| Formula | System | Method | Remark | Result |
|---|---|---|---|---|
| surface decomposition of SiCl$_{2}$* to SiCl* + Cl* on the Si termination of TaSi$_{2}$(10$\bar{1}$2) | - | harmonic transition-state theory on RPBE//rev-vdW-DF2 | the saddle is mainly another motion than the bond's breaking | log10 of the forward rate constant in s⁻¹ at 200 °C 9.0; log10 of the forward rate constant in s⁻¹ at 300 °C 9.5; log10 of the forward rate constant in s⁻¹ at 400 °C 9.9; log10(k$_{rev}$/s⁻¹) at 300 °C, per site at unit coverages 5.4; log10 of the reaction probability per incident gas molecule at 300 °C 0.0 |
| surface step [AlH$_{2}$(Me-amd)]_ads → [AlH$_{2}$]_ads + [Me-amd]_ads on the Ir(111) facet | Me-amd: N,N'-dimethylacetamidinate | harmonic transition-state theory on rev-vdW-DF2 | this method missed its lab check on barriers; a bond is so stretched that an adsorbate may be little more than its pieces | log10 of the forward rate constant in s⁻¹ at 200 °C 3.0; log10 of the forward rate constant in s⁻¹ at 300 °C 4.1; log10 of the forward rate constant in s⁻¹ at 400 °C 5.0; log10(k$_{rev}$/s⁻¹) at 300 °C, per site at unit coverages 9.9 |
| N-transfer step from adsorbed NC(O)O to the Cu(111) surface, NC(O)O* → CO$_{2}$* + N* | - | harmonic transition-state theory on rev-vdW-DF2 | this method missed its lab check on barriers | log10 of the forward rate constant in s⁻¹ at 200 °C 8.1; log10 of the forward rate constant in s⁻¹ at 300 °C 9.0; log10 of the forward rate constant in s⁻¹ at 400 °C 9.7; log10(k$_{rev}$/s⁻¹) at 300 °C, per site at unit coverages 9.2 |
| the reaction OSiO* → SiO* + O* on Rh(111) | - | harmonic transition-state theory on RPBE//rev-vdW-DF2 | - | log10 of the forward rate constant in s⁻¹ at 200 °C 7.6; log10 of the forward rate constant in s⁻¹ at 300 °C 8.6; log10 of the forward rate constant in s⁻¹ at 400 °C 9.3; log10(k$_{rev}$/s⁻¹) at 300 °C, per site at unit coverages 6.5 |
| CH$_{3}$CC* + O* → CH$_{2}$CC* + OH* on Co(0001) | - | harmonic transition-state theory on r2SCAN+rVV10//rev-vdW-DF2 | the same calculation in rev-vdW-DF2 missed its lab check on barriers | base-10 logarithm of the per-site forward rate constant in s⁻¹ at 200 °C and unit coverages -0.4; base-10 logarithm of the per-site forward rate constant in s⁻¹ at 300 °C and unit coverages 1.9; base-10 logarithm of the per-site forward rate constant in s⁻¹ at 400 °C and unit coverages 3.6; log10(k$_{rev}$/s⁻¹) at 300 °C, per site at unit coverages 5.0 |
| reaction Al(CH$_{3}$)ClI* → AlClI* + CH$_{3}$* on Al-terminated γ-TiAl(110) | - | harmonic transition-state theory on r2SCAN+rVV10//rev-vdW-DF2 | the same calculation in rev-vdW-DF2 missed its lab check on barriers; the slab's lower magnetic state isn't used | log10 of the forward rate constant in s⁻¹ at 200 °C 8.9; log10 of the forward rate constant in s⁻¹ at 300 °C 9.5; log10 of the forward rate constant in s⁻¹ at 400 °C 9.9; log10(k$_{rev}$/s⁻¹) at 300 °C, per site at unit coverages 11.3; log10 of the reaction probability per incident gas molecule at 300 °C 0.0 |
| *NH$_{3}$ → *NH$_{2}$ + *H on (CH$_{3}$)$_{3}$CN*-precovered Mo(110), 2.9 (CH$_{3}$)$_{3}$CN* nm⁻² | 1.75 nm² surface supercell | harmonic transition-state theory on RPBE//rev-vdW-DF2 | - | log10 of the forward rate constant in s⁻¹ at 200 °C 6.2; log10 of the forward rate constant in s⁻¹ at 300 °C 7.3; log10 of the forward rate constant in s⁻¹ at 400 °C 8.1; log10(k$_{rev}$/s⁻¹) at 300 °C, per site at unit coverages -0.9 |
| the reaction CH2CHCHCHO* + O* → CH2CHCHCO* + OH* on Ru(0001) | - | harmonic transition-state theory on optB88-vdW//rev-vdW-DF2 | the same calculation in rev-vdW-DF2 missed its lab check on barriers | base-10 logarithm of the per-site forward rate constant in s⁻¹ at 200 °C and unit coverages -1.6; base-10 logarithm of the per-site forward rate constant in s⁻¹ at 300 °C and unit coverages 1.0; base-10 logarithm of the per-site forward rate constant in s⁻¹ at 400 °C and unit coverages 2.8; log10(k$_{rev}$/s⁻¹) at 300 °C, per site at unit coverages 4.2 |
| the reaction MoOCl4* → MoOCl3* + Cl* on Si-terminated tetragonal MoSi2(112) precovered with 12.1 O per nm² | 1.24 nm² cell | harmonic transition-state theory on RPBE//rev-vdW-DF2 | the surface itself rearranges; an adsorbed state may be short-lived; it may split as it lands; the layer has a lower arrangement that the search missed; may include a further rebuilding of the surface | log10 of the forward rate constant in s⁻¹ at 200 °C 10.3; log10 of the forward rate constant in s⁻¹ at 300 °C 11.1; log10 of the forward rate constant in s⁻¹ at 400 °C 11.6 |
| bond-breaking step that turns adsorbed Al(CH$_{3}$)Cl$_{2}$ into adsorbed Al(CH$_{3}$)Cl plus chlorine adatom on Al/Co-terminated CoAl(110) | - | harmonic transition-state theory on r2SCAN+rVV10//rev-vdW-DF2 | the same calculation in rev-vdW-DF2 missed its lab check on barriers; the saddle is mainly another motion than the bond's breaking; the slab's lower magnetic state isn't used | log10 of the forward rate constant in s⁻¹ at 200 °C 12.6; log10 of the forward rate constant in s⁻¹ at 300 °C 12.5; log10 of the forward rate constant in s⁻¹ at 400 °C 12.5; log10(k$_{rev}$/s⁻¹) at 300 °C, per site at unit coverages 6.7; log10 of the reaction probability per incident gas molecule at 300 °C 0.0 |
| the reaction AlH(N(CH3)2)2* → Al(N(CH3)2)2* + H* on Al/Ni-terminated NiAl(110) | - | harmonic transition-state theory on rev-vdW-DF2 | this method missed its lab check on barriers | log10 of the forward rate constant in s⁻¹ at 200 °C 12.7; log10 of the forward rate constant in s⁻¹ at 300 °C 13.1; log10 of the forward rate constant in s⁻¹ at 400 °C 13.1; log10(k$_{rev}$/s⁻¹) at 300 °C, per site at unit coverages 12.4; log10 of the reaction probability per incident gas molecule at 300 °C 0.0 |
| surface decomposition of SiHOH* to SiOH* + H* on the Si termination of Mo$_{3}$Si(110) | - | harmonic transition-state theory on rev-vdW-DF2 | this method missed its lab check on barriers | log10 of the forward rate constant in s⁻¹ at 200 °C 10.2; log10 of the forward rate constant in s⁻¹ at 300 °C 10.7; log10 of the forward rate constant in s⁻¹ at 400 °C 11.1 |
| splitting of surface-bound Ta(HCl)NCl into surface-bound TaNCl and HCl on the nitrogen-terminated (10$\bar{1}$1) face of the epsilon phase of TaN | - | harmonic transition-state theory on RPBE//rev-vdW-DF2 | a reactant or product has no intact minimum | log10 of the forward rate constant in s⁻¹ at 200 °C 11.6; log10 of the forward rate constant in s⁻¹ at 300 °C 11.9; log10 of the forward rate constant in s⁻¹ at 400 °C 12.1 |
| surface reaction HCN* → CH* + N* on the Si-terminated IrSi(011) surface (axes b < a < c) | - | harmonic transition-state theory on optB88-vdW//rev-vdW-DF2 | the same calculation in rev-vdW-DF2 missed its lab check on barriers; a much lower path may exist | log10 of the forward rate constant in s⁻¹ at 200 °C -11.2; log10 of the forward rate constant in s⁻¹ at 300 °C -7.0; log10 of the forward rate constant in s⁻¹ at 400 °C -4.1; log10(k$_{rev}$/s⁻¹) at 300 °C, per site at unit coverages 5.5; log10 of the reaction probability per incident gas molecule at 300 °C -14.3 |
| elementary step MoO(NH)(OH)Cl$_{2}$* → MoO(OH)Cl$_{2}$* + NH* on the Mo/N termination of β-Mo$_{2}$N(001) | - | harmonic transition-state theory on r2SCAN+rVV10//rev-vdW-DF2 | the same calculation in rev-vdW-DF2 missed its lab check on barriers; a lower path, on which other bonds change too, may exist; a much lower path may exist | log10 of the forward rate constant in s⁻¹ at 200 °C -3.1; log10 of the forward rate constant in s⁻¹ at 300 °C -0.1; log10 of the forward rate constant in s⁻¹ at 400 °C 2.0; log10(k$_{rev}$/s⁻¹) at 300 °C, per site at unit coverages -5.7 |
| the reaction CH2C* → CHC* + H* on Ni-terminated δ-Ni2Si(100) (axes b < a < c) | - | harmonic transition-state theory on r2SCAN+rVV10//rev-vdW-DF2 | the same calculation in rev-vdW-DF2 missed its lab check on barriers | log10 of the forward rate constant in s⁻¹ at 200 °C 2.5; log10 of the forward rate constant in s⁻¹ at 300 °C 4.5; log10 of the forward rate constant in s⁻¹ at 400 °C 5.9; log10(k$_{rev}$/s⁻¹) at 300 °C, per site at unit coverages 8.3 |
| bond-breaking step that turns adsorbed Al(CH$_{2}$CHCH$_{2}$)I into adsorbed Al(CH$_{2}$CHCH$_{2}$) plus iodine adatom on Al/Rh-terminated RhAl(110) | - | harmonic transition-state theory on r2SCAN+rVV10//rev-vdW-DF2 | the same calculation in rev-vdW-DF2 missed its lab check on barriers; DFT didn't follow the whole path | log10 of the forward rate constant in s⁻¹ at 200 °C 11.9; log10 of the forward rate constant in s⁻¹ at 300 °C 12.0; log10 of the forward rate constant in s⁻¹ at 400 °C 12.2; log10(k$_{rev}$/s⁻¹) at 300 °C, per site at unit coverages 8.9 |
| the reaction CH3CH* → CH3C* + H* on Si-terminated Mo5Si3(110) | - | harmonic transition-state theory on r2SCAN+rVV10//rev-vdW-DF2 | the same calculation in rev-vdW-DF2 missed its lab check on barriers | log10 of the forward rate constant in s⁻¹ at 200 °C 8.0; log10 of the forward rate constant in s⁻¹ at 300 °C 8.9; log10 of the forward rate constant in s⁻¹ at 400 °C 9.5; log10(k$_{rev}$/s⁻¹) at 300 °C, per site at unit coverages 4.8 |
| surface decomposition of SiHI$_{3}$* to SiHI$_{2}$* + I* on the Si termination of CoSi$_{2}$(111) | - | harmonic transition-state theory on optB88-vdW//rev-vdW-DF2 | the same calculation in rev-vdW-DF2 missed its lab check on barriers | log10 of the forward rate constant in s⁻¹ at 200 °C 7.9; log10 of the forward rate constant in s⁻¹ at 300 °C 8.8; log10 of the forward rate constant in s⁻¹ at 400 °C 9.4; log10(k$_{rev}$/s⁻¹) at 300 °C, per site at unit coverages -2.0; log10 of the reaction probability per incident gas molecule at 300 °C -2.0 |
| reaction SiOCH(CH3)2* → CH3CH(CH3)O* + Si* on Si-terminated C49-TiSi2(021) (axes a < c < b) | - | harmonic transition-state theory on RPBE//rev-vdW-DF2 | - | log10 of the forward rate constant in s⁻¹ at 200 °C 1.8; log10 of the forward rate constant in s⁻¹ at 300 °C 3.7; log10 of the forward rate constant in s⁻¹ at 400 °C 5.0; log10(k$_{rev}$/s⁻¹) at 300 °C, per site at unit coverages 5.1 |
| reaction Cu(hfac)2* → Cu(hfac)* + hfac* on Al-terminated θ-CuAl2(001) precovered with 1.1 hfac per nm² | 1.83 nm² cell, hfac: hexafluoroacetylacetonate | harmonic transition-state theory on optB88-vdW//rev-vdW-DF2 | the same calculation in rev-vdW-DF2 missed its lab check on clean surfaces' barriers; the surface itself rearranges; the layer rearranges into a higher form than its reference, and a lower one may exist; only an estimate, as no saddle converged; may be too fast, as any rise to the separated fragments isn't counted | log10 of the forward rate constant in s⁻¹ at 200 °C 11.8; log10 of the forward rate constant in s⁻¹ at 300 °C 11.9; log10 of the forward rate constant in s⁻¹ at 400 °C 12.0 |
| the reaction Ni(acac)2* + H* → Ni(acac)* + Hacac* on Ni/Si-terminated NiSi(111) precovered with 2.6 H per nm² | 1.54 nm² cell, Hacac: acetylacetone (enol), acac: acetylacetonate | harmonic transition-state theory on rev-vdW-DF2 | this method missed its lab check on clean surfaces' barriers; the layer rearranges into a higher form than its reference, and a lower one may exist; only an estimate, as no saddle converged; may be too fast, as any rise to the separated fragments isn't counted | base-10 logarithm of the per-site forward rate constant in s⁻¹ at 200 °C and unit coverages 0.2; base-10 logarithm of the per-site forward rate constant in s⁻¹ at 300 °C and unit coverages 2.2; base-10 logarithm of the per-site forward rate constant in s⁻¹ at 400 °C and unit coverages 3.6 |
| the reaction CH3CCH3* → CH3CCH2* + H* on Si-terminated NiSi2(111) | - | harmonic transition-state theory on rev-vdW-DF2 | this method missed its lab check on barriers | log10 of the forward rate constant in s⁻¹ at 200 °C 10.3; log10 of the forward rate constant in s⁻¹ at 300 °C 10.9; log10 of the forward rate constant in s⁻¹ at 400 °C 11.3; log10(k$_{rev}$/s⁻¹) at 300 °C, per site at unit coverages 7.1 |
| reaction Ti(NH2)CpCl2* → TiCp(NH)Cl2* + H* on N/Ti-terminated TiN(100) | - | harmonic transition-state theory on RPBE//rev-vdW-DF2 | further bonds break past the saddle | log10 of the forward rate constant in s⁻¹ at 200 °C 1.6; log10 of the forward rate constant in s⁻¹ at 300 °C 3.6; log10 of the forward rate constant in s⁻¹ at 400 °C 5.0; log10(k$_{rev}$/s⁻¹) at 300 °C, per site at unit coverages 2.8 |